Computed values

| compound | case | functional | remark | result |
|---|---|---|---|---|
| a-HfO2-coated a-SiO2 | Si atom (bonded to 4 O at 1.60 to 1.64 Å; 7.4 Å from the defect's centre; 1.5 Å into the amorphous SiO2 from the other interface) at interstitial H (charge +1; 5.7 Å into the amorphous SiO2 from the interface) in a stack | r2SCAN ΔSCF on HSE06 geometries | atoms' shifts narrowly missed their lab check; one small model of the interface; the frozen core made Si's shifts 12% too large in test molecules | Si 2p binding energy shift relative to the average inside the defect-free amorphous SiO2 0.04 eV |
| HfO2/SiO2 on s-Si0.75Ge0.25(001) (pseudomorphic to Si) | Si atom (bonded to 1 H at 1.47 Å, 2 Si at 2.31 to 2.33 Å and 1 Ge at 2.39 Å; bonded to the added H; 1.5 Å into the Si0.75Ge0.25 from the Si0.75Ge0.25/SiO2 interface at the channel's upper face) at a Si vacancy with added 4 H (charge 0; 3.0 Å into the Si0.75Ge0.25 from the Si0.75Ge0.25/SiO2 interface at the channel's upper face) in a stack | PBEsol ΔSCF on HSE06 geometries | atoms' shifts narrowly missed their lab check; one small model of the interface; the alloy is an ordered stand-in; the frozen core made Si's shifts 12% too large in test molecules | ΔBE (Si 2p, same atom, with defect minus without) -0.05 eV; initial-state contribution to the Si 2p core-level shift relative to the same atom without the defect -0.26 eV; final-state component of the Si 2p CLS vs. the same atom in the defect-free cell 0.21 eV |